Calculated properties

formula & symmetry & system & theory & result \\
\hline
PtSSe & C2/m & +2.4% biaxial strain in the (100) plane, other dimensions held & r2SCAN+D3(BJ) & lowest ω_opt(Γ) (< 0 if imaginary) 98.26 cm⁻¹ \\
InGa3Te3Se & P3m1 & -0.75% biaxial strain in the (0001) plane & r2SCAN+D3(BJ) & lowest ω_opt(Γ) (< 0 if imaginary) 16.45 cm⁻¹ \\
AlB2N3 & P6_3mc & -0.5% biaxial strain in the (0001) plane & DFT-r2SCAN & lowest ω_opt(Γ) (< 0 if imaginary) 128.9 cm⁻¹; lattice thermal conductivity (κ_xx + κ_yy + κ_zz)/3 at room temperature 101.4 W/mK; κ_ph(300 K) perpendicular to the c axis 119.0 W/mK; c-axis κ_lat at room temperature 66.29 W/mK; Tr(κ_L)/3 at room temperature with zero isotopic mass variance 108.0 W/mK \\
NbCo & P2/m & - & DFT-r2SCAN & lowest ω_opt(Γ) (< 0 if imaginary) 57.59 cm⁻¹ \\